Computed values

compound  space group  functional  wavelength of the dip in reflectivity [nm]  reflectance R(λ_dip) [%]
EuRhAl₄Si₂  No. 123  r2SCAN  400  48
LaPtCuIn2  P4/nmm  r2SCAN  440  36
NaCl-type CeTe  -  r2SCAN+rVV10  500  9
Y₃Au₄Al₄  No. 71  r2SCAN  460  33
Pt2AgSn  Fm-3m  r2SCAN  460  32
V3SiC2  P63/mmc  r2SCAN  540  38
Ti₂VMo  No. 225  r2SCAN  470  51
SrCoIrB₂  No. 119  r2SCAN  460  28